Calculated properties

At the r²SCAN+rVV10 level, the reaction N-H* + MoCl5 → N-MoCl4* + HCl at a full inhibitor layer of CF3COOH (bound by CF3COOH + NH2* → C2O2F3* + NH3; 3.4 per nm²) on amorphous Si3N4 film surface with NH2 and NH site densities of 4.3 and 4.3 nm⁻², respectively (1.16 nm² periodic slab model) (remark: one patch of a glass that a learned potential made; the slab has a lower form) shows a Bader charge on the reacting N atom in the transition state of -1.95 e, a Bader charge on the reacting H atom in the transition state of 0.40 e, a Bader charge on the reacting Mo atom in the transition state of 2.10 e and a Bader charge on the reacting Cl atom in the transition state of -0.44 e.